Calculated properties

| Compound | Symmetry | System | Theory | Remark | Result |
|---|---|---|---|---|---|
| Ru(0001) (clean surface) | - | C atom (in C8H20N2Si; bonded to 2 H, N and C; one of 4 alike) of reacted SiH2(NEt2)2 (split into C8H20N2Si (on Ru) and 2 × H (on Ru)), adsorbate coverage of 0.63 per nm² | RPBE ΔSCF on r2SCAN+rVV10 geometries | its lab check passed, but had no case like this; other products may be lower | core-level C 1s binding energy (from the Fermi level, calibrated to one measured line) 285.19 eV |
| alpha-quartz SiO2 | P3221 | As on Si's site next to interstitial O, charge 0, C1 symmetry | r2SCAN | - | bond length O-As (at the defect) 1.718 Å; net spin moment 1 μB |